Calculated properties

Task: estimate the r²SCAN+rVV10 result for BaAu3Sb (Cmcm).
Answer: ρλ along the worst axis 44.7 ×10⁻¹⁶ Ω m²

Q: What does r²SCAN+U give for Cr4O24P7 (P-1)?
A: The partial DOS of Cr 3d states at E_F per eV and Cr atom is 0.60, the partial DOS of P 3p states at E_F per eV and P atom is 0.004 and the partial DOS of O 2p states at E_F per eV and O atom is 0.13.

Q: What does r²SCAN+U+rVV10 give for nickelbischofite (NiCl2·6H2O)?
A: The calculated smallest direct gap is 4.35 eV.

Q: What does DFT-r2SCAN give for Co17Yb2 (P63/mmc)?
A: The occupation n_5d per Yb atom is 2.5, the occupied Yb 5d band center relative to the Fermi level is -3.25 eV, the occupation n_4f per Yb atom is 13.6, the occupied Yb 4f band center relative to the Fermi level is -0.64 eV, the occupation n_3d per Co atom is 7.7 and the occupied Co 3d band center relative to the Fermi level is -2.90 eV.

Task: estimate the DFT-r2SCAN result for AgAl6Pd5 (P2/m).
Answer: occupation n_4d per Pd atom 9.4, occupied Pd 4d band center relative to the Fermi level -4.13 eV, occupation n_4d per Ag atom 9.7, occupied Ag 4d band center relative to the Fermi level -6.30 eV, occupation n_3p per Al atom 2.2 and occupied Al 3p band center relative to the Fermi level -4.32 eV

Task: estimate the DFT-r2SCAN result for Sc4RuGa3 (P4/mmm) (remark: metallic, and in good metals electrons carry most of the heat).
Answer: κ_el at room temperature from the Wiedemann–Franz relation 34 W/m·K, ratio of bulk modulus to shear modulus 1.76, longitudinal acoustic velocity 5.53 km/s, shear-wave speed c_s 3.14 km/s, Debye sound velocity v_D 3.50 km/s, T_D 396 K and κ_min 0.95 W/m·K

Q: What does DFT-r2SCAN give for GeMnNi (P-62m)?
A: The ω_p is 3.48 eV, the r.m.s. Fermi speed is 3.54 ×10⁵ m/s, the figure of merit ρ_0λ is 16.3 ×10⁻¹⁶ Ω m², the minimum plasma energy ħω_p is 3.40 eV, the maximum Drude plasma frequency is 3.65 eV and the ρ_0λ along the best axis is 14.5 ×10⁻¹⁶ Ω m².

Task: estimate the r²SCAN+U result for CoF6Fr2 (Fm-3m).
Answer: μ_0M 0.062 T